Computed values

| compound | space group | system | theory | remark | conduction-band effective mass [m_e] |
|---|---|---|---|---|---|
| PuBr3-type neodymium bromide | - | - | r2SCAN+D3(BJ) | doubtful: differences from other cells or methods may come from unequal k-meshes, smearings or other settings | 4.69 |
| LuInI6 | C2 | 2D slab, 1-layer slab | mBEEF | doubtful | 0.90 |
| MgCdZnTe3 | Cm | - | GGA-PBEsol | - | 0.11 |
| Pb3SnS3Se | R3m | - | r²SCAN | doubtful | 0.14 |
| Tl5Cl3Br2 | C2/m | - | r²SCAN | doubtful | 0.33 |
| Ti3Pt2NiGe3 | Imm2 | - | GGA-PBEsol | doubtful | 1.46 |
| Ga3SeS2 | Cm | - | HSE06+D3(BJ) | - | 0.20 |
| Hf2ZrSiC4 | P3m1 | - | r²SCAN | doubtful | 0.69 |
| ordered Mg0.2Cd0.8Se0.4Te0.6 | R3m | - | LDA | - | 0.07 |
| Na3Cu3P2S8 | P1 | - | GGA-PBEsol | - | 0.30 |
| boron monoselenide | P-3m1 | 2D slab, 1-layer slab | HSE06+D3 | doubtful | 0.29 |
| ordered In0.75Ga0.25Se0.75S0.25 | Pm | 2D slab, 2-layer slab | r2SCAN+D4 | - | 0.18 |